At the r2SCAN+rVV10 level, silicon diiodide (P-3m1, #164) shows a magnetization M of 0.00 μB/atom.
According to DFT-r2SCAN, corundum-type cobalt sesquioxide has a magnetization M of 0.00 μB/atom.